- tetragonal Au$_{3}$CuAg$_{4}$As$_{4}$ (I$\bar{4}$2m): MACE-MPA-0 (machine-learned potential) lowest zone-center optical phonon frequency (negative if imaginary) 28.95 cm^-1
- cubic CoIrMnSi (F$\bar{4}$3m), at 12 GPa: HISS lowest zone-center optical phonon frequency (negative if imaginary) 229.6 cm^-1
- Mg2Zn4S3Te3 (P3m1): PET-OMAD-S (machine-learned potential) lowest zone-center optical phonon frequency (negative if imaginary) 24.95 cm^-1, lattice thermal conductivity at 300 K, averaged over x, y and z 4.502 W/(m·K), κ$_{L}$ perpendicular to c at 300 K 5.394 W/(m·K), κ$_{ph}$ ∥ c at 300 K 2.717 W/(m·K), average lattice thermal conductivity of the isotopically pure crystal at 300 K 4.632 W/(m·K)
- NbAg4 (I4/m), -3% biaxial strain in the (001) plane: BEEF-vdW lowest zone-center optical phonon frequency (negative if imaginary) 110.3 cm^-1
- hexagonal Au$_{5}$Sr (P6/mmm), on the lattice of SrPt5: PBEsol lowest zone-center optical phonon frequency (negative if imaginary) 30.27 cm^-1, basal-plane resistivity due to electron-phonon scattering at 300 K 21.54 μΩ cm, phonon-limited resistivity along the c axis at 300 K 8.142 μΩ cm, dimensionless electron–phonon coupling λ$_{el}$-ph 0.392, electronic mean free path at T = 300 K 10.52 nm
- In4BPSb4 (R3m): PET-OMAD-S (machine-learned potential) lowest zone-center optical phonon frequency (negative if imaginary) 23.69 cm^-1
- wurtzite CdTe (P63mc), +1% uniaxial strain along [0001]: sX-LDA lowest zone-center optical phonon frequency (negative if imaginary) 30.58 cm^-1
- AlAs (P42/mnm): GFN1-xTB (tight binding) lowest zone-center optical phonon frequency (negative if imaginary) -27.91 cm^-1